Simulation summary

HSE06 gives tetragonal WCo₂Ni (I4/mmm, tetragonal) a lowest zone-centre optic mode frequency (negative when imaginary) of 159.3 cm⁻¹. HSE06+D3 predicts that orthorhombic dicyanogen (Pbca, orthorhombic) (4 GPa) has a lowest zone-centre optic mode frequency (negative when imaginary) of 73.38 cm⁻¹. rVV10 predicts that orthorhombic CoTeI (Pmmn, orthorhombic) (under uniaxial strain of +2.4% in the [100] direction, other dimensions fixed) has a lowest zone-centre optic mode frequency (negative when imaginary) of 50.93 cm⁻¹. HSE06 gives trigonal CoCuSn₂ (P3̄m1, trigonal) a lowest zone-centre optic mode frequency (negative when imaginary) of 132.4 cm⁻¹. HSE06+D3 gives orthorhombic LaBrI₂ (Cmcm, orthorhombic) ((010) in-plane biaxial strain of -3%) a lowest zone-centre optic mode frequency (negative when imaginary) of 47.48 cm⁻¹. MACE-MPA-0 (machine-learned potential) predicts that hexagonal zinc(II) oxide (P6₃mc, hexagonal) has a lowest zone-centre optic mode frequency (negative when imaginary) of 66.41 cm⁻¹. r2SCAN gives orthorhombic TiGeO₄ (Cmmm, orthorhombic) (using the HfGeO₄ cell parameters) a lowest zone-centre optic mode frequency (negative when imaginary) of -92.78 cm⁻¹. PBEsol predicts that orthorhombic Na₂AgCl₃ (Immm, orthorhombic) ((001) in-plane biaxial strain of +2%, no out-of-plane cell relaxation) has a lowest zone-centre optic mode frequency (negative when imaginary) of 46.46 cm⁻¹. PET-OMat-S (machine-learned potential) gives monoclinic Zn₂Cd₂Se₃Te (Pm, monoclinic) a lowest zone-centre optic mode frequency (negative when imaginary) of 24.71 cm⁻¹. rVV10 predicts that monoclinic Be₄TeS₃ (Pm, monoclinic) has a lowest zone-centre optic mode frequency (negative when imaginary) of 96.01 cm⁻¹. LDA gives GaAl3N2Sb2 (Cmm2) a lowest zone-centre optic mode frequency (negative when imaginary) of -84.81 cm⁻¹. SevenNet-l3i5 (machine-learned potential) gives monoclinic SnZnSeTe (Pm, monoclinic) a lowest zone-centre optic mode frequency (negative when imaginary) of 34.95 cm⁻¹.